DFT results

DFT-LDA run on diarsenic trisulfide (As2S3) [P-1], nanosheet, layer number N = 1 finished: calculated energy band gap = 2.04 eV; vs experiment: bulk As2S3 (amorphous): optical gap 2.4 eV (298 K, Tauc gap, approximate, optical absorption)